{"compound": "Sr2Ir3Sn", "space_group": "No. 166", "method": "r²SCAN", "orbital-resolved DOS at EF for Sr 4d (eV⁻¹ per Sr atom)": 0.16, "orbital-resolved DOS at EF for Ir 5d (eV⁻¹ per Ir atom)": 0.85, "orbital-resolved DOS at EF for Sn 5s (eV⁻¹ per Sn atom)": 0.079, "orbital-resolved DOS at EF for Sn 5p (eV⁻¹ per Sn atom)": 0.28}
{"compound": "C6H10N2S2", "space_group": "C2/c", "method": "r2SCAN+rVV10 shifted to the HSE06 gap", "lowest photon energy with direct absorption coefficient α_dir ≥ 1 μm⁻¹ [eV]": 2.85, "computed absorption onset energy minus bandgap [eV]": 0.10, "lowest photon energy with direct absorption coefficient α_dir ≥ 10 μm⁻¹ [eV]": 3.40, "α_dir(589 nm) [per μm]": 0.00, "maximum theoretical PV efficiency for a 0.5-micrometer-thick absorber (direct absorption only) [%]": 5.3}
{"compound": "Sr2Au4Ge3Sb", "space_group": "P-4m2", "method": "r²SCAN", "imaginary part of the dielectric constant due to interband transitions at 0.5 eV": 82, "imaginary part of the dielectric constant due to interband transitions at 0.75 eV": 46, "imaginary part of the dielectric constant due to interband transitions at 1 eV": 27, "imaginary part of the dielectric constant due to interband transitions at 1.25 eV": 19, "imaginary part of the dielectric constant due to interband transitions at 1.5 eV": 15, "imaginary part of the dielectric constant due to interband transitions at 2 eV": 10}
{"compound": "Fr4Ca3H10", "space_group": "No. 139", "method": "r2SCAN shifted to the HSE06 gap", "long-wavelength refractive index": 1.80, "high-frequency dielectric constant": 3.25, "real refractive index (589 nm)": 1.86, "long-wavelength Δn": 0.001, "Δn(589 nm)": 0.003, "Vd": 20}
{"compound": "Sr2FeGeN", "space_group": "No. 11", "method": "r²SCAN", "occupation n_3d per Fe atom": 6.5, "iron 3d band centre (filled states only, Fermi level at zero) [eV]": -3.02, "occupation n_4s per Ge atom": 1.7, "germanium 4s band centre (filled states only, Fermi level at zero) [eV]": -8.33, "occupation n_4p per Ge atom": 3.9, "germanium 4p band centre (filled states only, Fermi level at zero) [eV]": -1.81}
{"compound": "Hf2ZrNi2AuZn3", "space_group": "Amm2", "method": "r²SCAN", "orbital-resolved DOS at EF for Hf 5d (eV⁻¹ per Hf atom)": 0.81, "orbital-resolved DOS at EF for Zr 4d (eV⁻¹ per Zr atom)": 0.89, "orbital-resolved DOS at EF for Ni 3d (eV⁻¹ per Ni atom)": 0.34, "orbital-resolved DOS at EF for Au 5d (eV⁻¹ per Au atom)": 0.069, "orbital-resolved DOS at EF for Zn 3d (eV⁻¹ per Zn atom)": 0.010}
{"compound": "ordered SrCu2Ge1.5Si0.5", "space_group": "No. 115", "method": "r²SCAN", "average Bader volume per Sr atom [Å3]": 17.6, "average Bader volume per Cu atom [Å3]": 15.8, "average Bader volume per Ge atom [Å3]": 21.1, "average Bader volume per Si atom [Å3]": 19.2}
{"compound": "UPtGa5", "space_group": "P4/mmm", "method": "r²SCAN", "remark": "metallic, and in good metals electrons carry most of the heat", "B/G ratio": 1.63, "speed of sound (longitudinal) [km s⁻¹]": 4.36, "transverse sound velocity [km s⁻¹]": 2.54, "average acoustic velocity [km s⁻¹]": 2.81, "Debye temp. [K]": 317, "κph,min [W/(m·K)]": 0.75}
{"compound": "Y8BTe4S3", "space_group": "R-3m", "method": "r2SCAN+rVV10", "size of the S NMR quadrupolar coupling CQ [MHz]": 1.16, "highest S NQR frequency [MHz]": 0.644}
{"compound": "NiSnBr6", "space_group": "No. 163", "method": "r2SCAN+U+rVV10", "electron DOS effective mass [mₑ]": 1.3, "electron effective density of states (Nc) at 300 K [per cm³]": 3.9e+19, "splitting between the lowest CB and the next like-spin CB [eV]": 0.04, "hole effective mass mh* [mₑ]": 3.6, "density of states effective mass of holes [mₑ]": 10, "effective DOS Nv (T = 300 K) [per cm³]": 8.4e+20}
{"compound": "KYbGeSe4", "space_group": "No. 4", "method": "r2SCAN+rVV10", "mean Bader charge on potassium atoms [e]": 0.84, "mean Bader charge on ytterbium atoms [e]": 1.78, "mean Bader charge on germanium atoms [e]": 1.01, "mean Bader charge on selenium atoms [e]": -0.90}
{"compound": "Y4ZrAg5", "space_group": "P4/mmm", "method": "r²SCAN", "average Bader volume per Y atom [Å3]": 17.1, "average Bader volume per Zr atom [Å3]": 17.9, "average Bader volume per Ag atom [Å3]": 28.9}
{"compound": "K2TlMnBr6", "space_group": "P-1", "method": "r2SCAN+U+rVV10", "electron effective mass [mₑ]": 1.70}
{"compound": "Y3ScTe6", "space_group": "No. 148", "method": "r2SCAN+rVV10", "distance between the nearest scandium and tellurium atoms [Å]": 2.88, "distance between the nearest yttrium and tellurium atoms [Å]": 3.02}
{"compound": "PdNF", "space_group": "No. 2", "method": "r2SCAN+rVV10", "occupation n_4d per Pd atom": 8.7, "palladium 4d band centre (filled states only, Fermi level at zero) [eV]": -2.76, "occupation n_2p per N atom": 2.8, "nitrogen 2p band centre (filled states only, Fermi level at zero) [eV]": -7.94, "occupation n_2p per F atom": 5.6, "fluorine 2p band centre (filled states only, Fermi level at zero) [eV]": -5.00}
{"compound": "Sc2Ru6BC", "space_group": "Fm-3m", "method": "r²SCAN", "remark": "metallic, and in good metals electrons carry most of the heat", "B/G ratio": 1.91, "speed of sound (longitudinal) [km s⁻¹]": 6.75, "transverse sound velocity [km s⁻¹]": 3.75, "average acoustic velocity [km s⁻¹]": 4.17, "Debye temp. [K]": 521, "κph,min [W/(m·K)]": 1.4}
{"compound": "Ta2NbWCo2", "space_group": "No. 42", "method": "r²SCAN", "volume per atom [Å^3/atom]": 15}
{"compound": "Ca2MnGeO6", "space_group": "No. 14", "method": "r2SCAN+U", "B/G ratio": 1.73, "speed of sound (longitudinal) [km s⁻¹]": 8.41, "transverse sound velocity [km s⁻¹]": 4.80, "average acoustic velocity [km s⁻¹]": 5.34, "Debye temp. [K]": 729, "κph,min [W/(m·K)]": 2.1}
{"compound": "Ta3NbPt", "space_group": "P21/m", "method": "r²SCAN", "imaginary part of the dielectric constant due to interband transitions at 0.5 eV": 130, "imaginary part of the dielectric constant due to interband transitions at 0.75 eV": 86, "imaginary part of the dielectric constant due to interband transitions at 1 eV": 54, "imaginary part of the dielectric constant due to interband transitions at 1.25 eV": 41, "imaginary part of the dielectric constant due to interband transitions at 1.5 eV": 33, "imaginary part of the dielectric constant due to interband transitions at 2 eV": 26}
{"compound": "LaSc3Cu8", "space_group": "No. 156", "method": "r²SCAN", "orbital-resolved DOS at EF for La 5d (eV⁻¹ per La atom)": 1.14, "orbital-resolved DOS at EF for La 4f (eV⁻¹ per La atom)": 0.19, "orbital-resolved DOS at EF for Sc 3d (eV⁻¹ per Sc atom)": 1.03, "orbital-resolved DOS at EF for Cu 3d (eV⁻¹ per Cu atom)": 0.12}
{"compound": "BaZnS2", "space_group": "Pnma", "method": "r2SCAN+rVV10", "shear elastic modulus [GPa]": 21.1, "elastic modulus (E) [GPa]": 55.2, "lateral contraction ratio ν": 0.31, "volumetric mass density [g cm⁻³]": 4.31, "B [GPa]": 47.7, "universal elastic anisotropy (AU)": 0.79}
{"compound": "Eu3Rh2B2N3", "space_group": "No. 139", "method": "r²SCAN", "ħω_p [eV]": 3.39, "rms electron group velocity at EF [×10⁵ m/s]": 2.54, "interconnect figure of merit ρλ [×10⁻¹⁶ Ω m²]": 15.1, "smallest principal plasma frequency [eV]": 1.38, "max. plasma freq. [eV]": 4.04, "ρλ product along the best axis [×10⁻¹⁶ Ω m²]": 11.5}
{"compound": "LaAgSnTe3", "space_group": "No. 11", "method": "r2SCAN+rVV10", "K0 [GPa]": 39}
{"compound": "LaZr9O20", "space_group": "No. 1", "method": "r²SCAN", "B/G ratio": 2.73, "speed of sound (longitudinal) [km s⁻¹]": 7.08, "transverse sound velocity [km s⁻¹]": 3.51, "average acoustic velocity [km s⁻¹]": 3.94, "Debye temp. [K]": 514, "κph,min [W/(m·K)]": 1.5}
{"compound": "PtAu2Zn4", "space_group": "No. 65", "method": "r²SCAN", "elastic stiffness constant C44 [GPa]": 23.6, "elastic stiffness constant C55 [GPa]": 47.9, "elastic stiffness constant C66 [GPa]": 61.1}
{"compound": "Ti3VN4", "space_group": "No. 65", "method": "r²SCAN", "average Bader volume per Ti atom [Å3]": 7.6, "average Bader volume per V atom [Å3]": 8.1, "average Bader volume per N atom [Å3]": 11.1}
{"compound": "La2Ni4AlSn3", "space_group": "No. 115", "method": "r²SCAN", "distance between the nearest nickel and aluminum atoms [Å]": 2.54, "distance between the nearest nickel and tin atoms [Å]": 2.54, "distance between the nearest lanthanum and tin atoms [Å]": 3.34}
{"compound": "LiTlBi2O6", "space_group": "R3", "method": "HSE", "computed direct gap Eg^dir [eV]": 1.96, "computed band gap in the presence of spin-orbit coupling [eV]": 1.66, "computed direct band gap with SOC [eV]": 1.92}
{"compound": "K3Ac3NpO8", "space_group": "R-3m", "method": "r²SCAN", "volume per atom [Å^3/atom]": 21}
{"compound": "Y2Co2Ag", "space_group": "No. 65", "method": "r²SCAN", "ΔHf [eV atom⁻¹]": -0.2}
{"compound": "Fe2SbCl8", "space_group": "No. 12", "method": "r2SCAN+U+rVV10", "electron DOS effective mass [mₑ]": 5.4, "electron effective density of states (Nc) at 300 K [per cm³]": 3.2e+20, "splitting between the lowest CB and the next like-spin CB [eV]": 1.73, "hole effective mass mh* [mₑ]": 3.8, "density of states effective mass of holes [mₑ]": 6.8, "effective DOS Nv (T = 300 K) [per cm³]": 4.4e+20}
{"compound": "ordered TlSe0.5S0.5", "space_group": "No. 69", "method": "r2SCAN+rVV10 shifted to the HSE06 gap", "index of refraction along a at a wavelength of 589 nm": 3.93, "n (E ∥ b, λ = 589 nm)": 3.57, "refractive index along the c axis at 589 nm": 3.84}